[r2SCAN] Si dangling bond (backed by three O) with added CH3 near the interface of SiO2 on Si0.75Ge0.25(110) strained to Si, 4.3 Å into the amorphous SiO2 from interface 2 (remark: one site in one model; this method missed its lab check): C–H bond length in charge state 0 = 1.087 Å, ν̃_harm(C-H), charge state 0 = 3134 cm⁻¹, anharmonic C-H stretch vibration wavenumber, q = 0 = 3021 cm⁻¹, harmonic C-D bond-stretching wavenumber, charge state q = 0 = 2301 cm⁻¹, ν_anh(C-D), charge 0 = 2239 cm⁻¹